When melt-quenched amorphous Al-Zr-O (cation ratio Al:Zr = 95:5) is calculated with r2SCAN+rVV10 (remark: a learned potential made the glass), the harmonic lattice specific heat C_V at 100 K is 0.209 kJ/(kg K), the harmonic lattice specific heat C_V at 150 K is 0.375 kJ/(kg K), the harmonic lattice specific heat C_V at 200 K is 0.524 kJ/(kg K), the harmonic lattice specific heat C_V at 250 K is 0.648 kJ/(kg K), the harmonic lattice specific heat C_V at room temperature is 0.746 kJ/(kg K) and the harmonic lattice specific heat C_V at 400 K is 0.880 kJ/(kg K).